First-principles data

When CsTl3Mo2O8 [P-3m1] is calculated with r2SCAN+rVV10, the energy of formation is -1.8 eV per atom.

We ran r2SCAN meta-GGA on a (001) slab of In2Cu2Ba3O5Se2 [I4/mmm, No. 139] (remark: may be polar) and found that its surface energy is 1.0 J/m².

We ran r2SCAN meta-GGA on L10 AuCu and found that its net moment is 0.0 μB per atom.

We ran r2SCAN meta-GGA on Sc4GeP2Se [P4/mmm, No. 123] and found that its density is 4.15 g/cm³, its energy above competing phases is 55 meV/atom, its cohesive energy is 5.20 eV/atom and its states at Fermi level is 0.18 per eV per atom.